Simulation summary

[GGA-PBEsol] cubic Cu3SbSe4 in P-43m, Bi-on-Se substitution, 1 in every 16 substituted: electronic DOS in a window of about ±0.4 eV centered on the Fermi energy = 0.442 states/eV per atom
[GGA-PBEsol] tetragonal Ti3Zn2Ga (110) in P4/mmm, 7.9 Å thick film: electron work function = 4.06 eV
[WC] trigonal AuInBi (11-20) in P3m1, 4.7 Å thick film: electron work function = 3.97 eV
[r2SCAN+D3(BJ)] monoclinic TaNbSn3S7Se3 in Cm: average volume per atom = 23.7 Å³/atom
[r2SCAN+D3(BJ)] rhombohedral LaFAt2 in R3m, S-on-At substitution (site 1 of 2), 1 in every 14 substituted: a = 4.282 Å, cell length c = 24.72 Å, average of the 6 shortest interatomic distances from the doping site = 2.937 Å, relative change in mean atomic volume = -0.946 %
[r2SCAN meta-GGA] monoclinic ThTi2O6 in C2/m: average nearest-neighbor distance around Ti (CN = 6) = 1.971 Å
[DFT-LDA] Sc8As3Te4S in R-3m: electronic DOS in a window of about ±0.4 eV centered on the Fermi energy = 0.495 states/eV per atom
[GGA-PBEsol] monoclinic ZrAu6Ag in C2/m, neutral Au vacancy (next to 1 Ag, 8 Au and 3 Zr), cell size N_atoms = 32: electronic DOS in a window of about ±0.4 eV centered on the Fermi energy = 0.414 states/eV per atom
[BEEF-vdW] Pd5AgP in P4/mmm, In substituting for Ag, 1 in 4 (remark: doubtful: it includes the strain energy of another functional's geometry): substitution energy E_sub = -1.74 eV
[r2SCAN meta-GGA] Ag3AsO4 in P-43n: electronic DOS in a window of about ±0.4 eV centered on the Fermi energy = 0.252 states/eV per atom
[r2SCAN meta-GGA] Gd2O3, (11-20) film, about 7 Å thick, with Sc for the outermost Gd: ionisation energy = 5.22 eV
[r2SCAN meta-GGA] tetragonal KInTe2 in I4/mcm, neutral native Te interstitial, cell size N_atoms = 32: displacement d_max of the most displaced host atom = 1.313 Å